PW91 predicts that triclinic SnGeSi₂O₈ [#1] ((001) plane strained biaxially by +2.4%, remaining dimensions unchanged) has an effective mass of electrons of 0.70 m_e.
PBE gives rhombohedral MgSiN₂ [#160] ((0001)-plane biaxial strain: +1.5%) an effective mass of electrons of 0.25 m_e.
mBJ gives rhombohedral AlGa₃P₃As [#160] an effective mass of electrons of 0.37 m_e.
PBE gives hexagonal indium aluminum sulfide InAlS₃ [#194] an effective mass of electrons of 0.16 m_e.